First-principles data

PET-MAD-S 1.6 (machine-learned potential) gives a neutral Sr vacancy in SrCa2Au (space group P4/mmm) (32-atom cell, from the pure elements) a ΔEf of 0.39 eV.

PBEsol predicts that a neutral vacant O site (Va_O) in Hg2Zn2OF6 (space group Fd-3m, #227) (vs. pure elements, 44 atoms/cell) has a ΔEf of 1.83 eV.

r²SCAN+rVV10 predicts that a neutral Co vacancy (site 2 of 6) in NbWMo2Co12 (space group Imm2) (32-atom cell, from the pure elements) (remark: doubtful: it includes the strain energy of another functional's geometry) has a ΔEf of 2.02 eV.

GAM gives a neutral Hg-on-Cd antisite (site 4 of 5) in Cd5Hg2ZnS8 (space group P1) (32-atom cell, from the pure elements) (remark: doubtful: it includes the strain energy of another functional's geometry) a ΔEf of 1.25 eV.

r2SCAN gives a neutral Ir antisite on the K site (Ir_K) in K2IrF6 (space group P-3m1, #164) (vs. pure elements, 27 atoms/cell) a ΔEf of 7.59 eV.

SevenNet-0 (machine-learned potential) predicts that a neutral vacant O site (Va_O) in Eu3B2O6 (space group R-3c, #167) (vs. pure elements, 44 atoms/cell) has a ΔEf of 6.62 eV.

r2SCAN gives a neutral In vacancy (site 3 of 3) in Au2In3Sn (space group P-4m2) (24-atom cell, from the pure elements) (remark: doubtful) a ΔEf of 0.82 eV.

r²SCAN-L gives a neutral Ta vacancy (site 1 of 2) in Ta3WMo4 (space group P4/mmm) (32-atom cell, from the pure elements) (remark: doubtful: it includes the strain energy of another functional's geometry) a ΔEf of 4.75 eV.

SOGGA predicts that a neutral vacant F site (Va_F) in Na2TiF6 (space group P-31m, #162) (vs. pure elements, 27 atoms/cell) (remark: doubtful: it includes the strain energy of another functional's geometry) has a ΔEf of 5.33 eV.

HSE06 predicts that a neutral Fe interstitial in Ba2Fe2OSe2F2 (space group I4/mmm) (36-atom cell, from the pure elements) (remark: doubtful: it includes the strain energy of another functional's geometry) has a ΔEf of 3.80 eV.

HSE06 gives a neutral native Ru interstitial (Ru_i) in LaTa2Ru3 (space group P4/mmm, #123) (vs. pure elements, 24 atoms/cell) (remark: doubtful: it includes the strain energy of another functional's geometry) a ΔEf of 3.79 eV.

MACE-MPA-0 (machine-learned potential) predicts that a neutral vacant O site (Va_O) (3-fold site) in CuTi2O5 (space group C2/c, #15) (vs. pure elements, 32 atoms/cell) has a ΔEf of 2.75 eV.

HSE06 gives a neutral vacant Cu site (Va_Cu) (site 3 of 3) in Ti4Cu3Al (space group P4mm, #99) (vs. pure elements, 32 atoms/cell) (remark: doubtful: it includes the strain energy of another functional's geometry) a ΔEf of 1.27 eV.

HSE06 predicts that a neutral vacant Sr site (Va_Sr) in SrCaGaSi (space group Amm2, #38) (vs. pure elements, 28 atoms/cell) (remark: doubtful: it includes the strain energy of another functional's geometry) has a ΔEf of 2.79 eV.

SevenNet-0 (machine-learned potential) predicts that a neutral native Te interstitial (Te_i) in SrLaAgS2Te (space group Cmcm, #63) (vs. pure elements, 36 atoms/cell) has a ΔEf of 0.91 eV.

r2SCAN gives a neutral Al antisite on the Ti site (Al_Ti) in TiNbCo4Al2 (space group P-4m2, #115) (vs. pure elements, 32 atoms/cell) a ΔEf of -0.17 eV.

LDA predicts that a neutral vacant Ni site (Va_Ni) (site 1 of 4) in Ni7Ge4 (space group P-6m2, #187) (supercell size: 33 atoms, chemical potential limit: Ni-rich) (remark: doubtful: it includes the strain energy of another functional's geometry) has a ΔEf of 0.30 eV.

MS-B86bl gives neutral interstitial O (O_i) in MgLaSn (space group I4/mmm, #139) (vs. pure elements, 30 atoms/cell) (remark: doubtful: it includes the strain energy of another functional's geometry) a ΔEf of -4.41 eV.

PBEsol gives a neutral vacant Ni site (Va_Ni) (site 2 of 2) in G-phase Ti6Ni7Al16 (vs. pure elements, 29 atoms/cell) a ΔEf of 2.56 eV.

LDA gives a neutral Hf vacancy in HfTaSSe3 (space group P3m1) (24-atom cell, from the pure elements) (remark: doubtful: it includes the strain energy of another functional's geometry) a ΔEf of 6.75 eV.

PET-OMat-S (machine-learned potential) predicts that a neutral Mn antisite on the Si site (Mn_Si) in Zr3MnAl3Si2 (space group P-62m, #189) (vs. pure elements, 27 atoms/cell) has a ΔEf of 1.89 eV.

PET-OMAD-S (machine-learned potential) gives a neutral vacant Se site (Va_Se) in CdZnSeTe (space group R3m, #160) (vs. pure elements, 28 atoms/cell) a ΔEf of 2.57 eV.

PBEsol gives a neutral vacant Se site (Va_Se) (site 2 of 2) in Y2Se3 (space group C2/m, #12) (supercell size: 30 atoms, chemical potential limit: Se-rich) a ΔEf of 4.03 eV.

LDA predicts that a neutral In-on-As antisite (site 7 of 7) in In7AlPAs7 (space group Pmm2) (32-atom cell, from the pure elements) (remark: doubtful: it includes the strain energy of another functional's geometry) has a ΔEf of 1.87 eV.

r2SCAN gives a neutral Te vacancy (site 1 of 7) in Be2Hg5Te7 (space group Cm) (42-atom cell, from the pure elements) a ΔEf of 1.25 eV.

r²SCAN+rVV10 predicts that a neutral Sc antisite on the vanadium site (Sc_V) in ScVF6 (space group Fm-3m, #225) (vs. pure elements, 32 atoms/cell) (remark: doubtful: the cells may be in different spin or electronic states, so their differences needn't come from the stated change) has a ΔEf of -4.26 eV.

PET-OMat-S (machine-learned potential) predicts that a neutral vacant As site (Va_As) in MnRu2As (space group P4/mmm, #123) (vs. pure elements, 32 atoms/cell) has a ΔEf of 1.44 eV.

HSE06 gives a neutral vacant Ga site (Va_Ga) in ScZn2Ga (space group P4/mmm, #123) (vs. pure elements, 32 atoms/cell) (remark: doubtful: it includes the strain energy of another functional's geometry) a ΔEf of 1.83 eV.

HSE06 gives a neutral Al antisite on the Pt site (Al_Pt) in PtNi3Al4 (space group I4/mmm, #139) (vs. pure elements, 32 atoms/cell) (remark: doubtful: it includes the strain energy of another functional's geometry) a ΔEf of 2.60 eV.

PBEsol predicts that a neutral vacant Ga site (Va_Ga) (next to 2 N) in Ga4NAs3 (space group Amm2, #38) (vs. pure elements, 32 atoms/cell) has a ΔEf of 1.47 eV.

PET-OMat-S (machine-learned potential) predicts that a neutral vacant Y site (Va_Y) in Mg3Y3CuGe2 (space group P-62m, #189) (vs. pure elements, 27 atoms/cell) has a ΔEf of 2.92 eV.

r2SCAN gives a neutral vacant N site (Va_N) in BaPtN (space group P42/mmc, #131) (vs. pure elements, 24 atoms/cell) a ΔEf of 2.16 eV.